Computed values

| compound | space group | case | method | result |
|---|---|---|---|---|
| ScAlO3 | P63/mmc | - | GW (G0W0 from PBEsol) | theoretical direct band gap 5.037 eV |
| triclinic C6H6In2F2O4 | P-1, No. 2 | at 2 GPa | DD-RSH-CAM | theoretical direct band gap 5.794 eV |
| Cs2Zn2SbP | Pmma | - | PET-OMAD-S (machine-learned potential) | relative energy vs. the P-6m2 ordering with 0% heteroatomic pairs -35.54 meV atom⁻¹ |
| CaIn2O4 | Fd-3m | - | r2SCAN+D3(BJ) | m_e* 0.31 m_0 |
| rhombohedral Co2NiCu2 | R-3m, No. 166 | - | EAM (force field) | single-crystal elastic constant C44 53.04 GPa; Hill-averaged Poisson ratio 0.312; polycrystalline P-wave velocity 5.124 km s⁻¹; transverse elastic wave velocity in the polycrystal 2.676 km s⁻¹; Debye temperature Θ_D from the average sound velocity 396.4 K |
| tetragonal MgSn4Te5 | I4/m, No. 87 | - | r2SCAN | volume per atom 31 Å3/atom |
| rhombohedral Ga4Al3N7 | R3m, No. 160 | - | PET-OMAD-S (machine-learned potential) | single-crystal elastic constant C44 136.0 GPa; Hill-averaged Poisson ratio 0.227; polycrystalline P-wave velocity 8.728 km s⁻¹; transverse elastic wave velocity in the polycrystal 5.188 km s⁻¹; Debye temperature Θ_D from the average sound velocity 824.3 K |
| rhombohedral HfCr2C2 | R-3m, No. 166 | - | MACE-MPA-0 (machine-learned potential) | G_VRH 99.71 GPa; modulus of elasticity (Hill average) 256.9 GPa; single-crystal elastic constant C11 387.6 GPa; single-crystal elastic constant C12 103.8 GPa; single-crystal elastic constant C13 117.3 GPa; single-crystal elastic constant C33 365.5 GPa |